Computed values

## magnesium manganese selenide Mg$_{2}$MnSe$_{3}$ (space group Imm2, #44), (1 0 0) surface plane, 6.3 Å thick layer
HSE12 results
remark: not the ground state
total magnetic moment per atom: 0.8 Bohr magnetons per atom

## barium strontium copper germanide BaSrCuGe (space group R3m, #160)
PET-OMAD-S (machine-learned potential) results
atomic volume: 34 Å³/atom